Computed values

At the PBEsol level, ordered Cd₀.₂Zn₀.₈Te (space group I4̄, #82) shows a lowest zone-center optical phonon frequency (negative if imaginary) of 53.51 1/cm.

According to LDA, MgSc₂MoO₆ (space group R3, #146) has a highest spin moment of any atom of 0.945 Bohr magnetons.

At the r2SCAN level, the neutral point defect Zn_Hf (next to 8 Zn) in Hf₄IrZn₃ (space group Pmmm, #47) (32-atom cell) shows an avg. 1NN radial relaxation around the defect (+ outward, − inward) of -0.139 Å and a maximum host-atom displacement Δr_max of 0.153 Å.

At the HSE06+D3(BJ) level, a neutral S vacancy (site 4 of 4) in TaMoS4 (space group R3m) (24-atom cell, from the pure elements) (remark: doubtful: it includes the strain energy of another functional's geometry) shows a defect formation enthalpy ΔH_f of 4.11 eV.

According to PBEsol, a (110) film of Mg4ZnGa (about 12 Å thick, with In for the outermost Ga) has an average nearest-neighbor distance ⟨d_NN⟩ of 2.855 Å, a thickness d from the bottommost to the topmost atom of 9.750 Å and a distance from a substituent to the closest unsubstituted atom of the slab of 2.997 Å.

At the HSE06 level, La₆GeTe₃S₂ (space group C2/m, #12) (remark: doubtful: it includes the strain energy of another functional's geometry) shows a heat of formation of -1.91 eV/atom.

At the PBEsol level, the Hf₄NiSn(101) surface (space group P4/mcc, #124) (8.4 Å film) shows a work function φ of 3.79 eV.

According to HSE06, a neutral H interstitial in Mg2OS (space group Pmmn) (32-atom cell, from the pure elements) (remark: doubtful: it includes the strain energy of another functional's geometry) has a defect formation enthalpy ΔH_f of 3.87 eV.

At the HSE06 level, the point defect Pd_Pt in MgScPtCu (space group F4̄3m, #216) (1 in 8) shows a density of states within about 0.4 eV of the Fermi energy of 0.474 states/eV per atom.

At the PBEsol level, the FeNi₅Ga₂(100) surface (space group I4/mmm, #139) (5.5 Å film) shows a density of states within about 0.2 eV of the Fermi energy of 0.861 states/eV per atom, a spin polarisation near the Fermi level of -48.40 % and a highest spin moment of any atom of 3.067 Bohr magnetons.

At the HISS level, Pt2PdGe4 (space group R-3m) shows a calculated energy gap of 0.00 eV.

According to r2SCAN, the CaYAuSn(110) surface (space group F4̄3m, #216) (10.3 Å film) (remark: doubtful) has a density of states within about 0.2 eV of the Fermi energy of 0.251 states/eV per atom.

At the MS0 level, La₄As₃Se (space group P2/c, #13) shows a density of states within about 0.4 eV of the Fermi energy of 0.270 states/eV per atom.

At the r2SCAN level, HfZrIn2N4 (space group Imma) shows a heat of formation of -0.85 eV/atom.

According to r2SCAN, CaCo2Sn2 (space group I4/mmm) has an a-axis lattice constant of 4.210 Å, a cell length c of 11.16 Å, a density ρ of 6.638 g cm⁻³, an average nearest-neighbor distance ⟨d_NN⟩ of 2.649 Å and a shortest interatomic distance of 2.480 Å.

According to DSH+SOC, the point defect In_Ga in GaAl₂P₂Sb (space group I4̄m2, #119) (1 in 5) has a calculated width of the largest electronic gap close to E_F of 1.542 eV and a calculated HOMO-LUMO gap of 1.542 eV.

According to HSE06, Ge substituting for In in Rb2KInF6 (space group I4/m) (1 in 4) (remark: doubtful: it includes the strain energy of another functional's geometry) has a substitutional energy of 2.38 eV.

According to optB86b-vdW, a sheet of ZrTeS4 (space group P2/m) (3 layers) has an electron affinity of 4.94 eV.

At the DD-r2SCANH level, the point defect Mg_Sc in LaLuSc₂O₆ (space group Imm2, #44) (1 in 6) shows a net spin magnetisation per cell of 1 Bohr magnetons and a highest spin moment of any atom of 0.338 Bohr magnetons.

At the MACE-MPA-0 (machine-learned potential) level, V₃Rh₅ (space group Amm2, #38) shows an average volume per atom of 13.8 A^3/atom.

At the MACE-MPA-0 (machine-learned potential) level, the point defect Cu_Ag in HfCo₄Ag (space group F4̄3m, #216) (1 in 4) shows a substitutional energy of -0.16 eV.

At the PBEsol level, Co substituting for Fe in Zr5FeSb3 (space group P63/mcm) (1 in 4) shows a substitutional energy of -0.43 eV.

At the PBEsol level, the point defect In_Si in SrNiSi₂ (space group R3̄m, #166) (1 in 16) shows a density of states within about 0.4 eV of the Fermi energy of 0.411 states/eV per atom.

According to LDA, the neutral point defect Vac_Cu (8-fold site) in MgLa₂Cu₃Zn₄ (space group P4̄m2, #115) (30-atom cell) (remark: doubtful: the cells may differ in a second way, such as a distortion that only some of them made, so their differences needn't come from the stated change) has a density of states within about 0.4 eV of the Fermi energy of 0.698 states/eV per atom.